Simulation summary

When the gas-phase dissociative electron attachment e⁻ + Et2S → CH3CH2S + C2H5⁻ (parent molecule: diethyl sulfide) is calculated with ωB97M-V//ωB97X-D3(BJ) (remark: not checked against measurements), the thermochemical threshold energy at 0 K is 3.29 eV.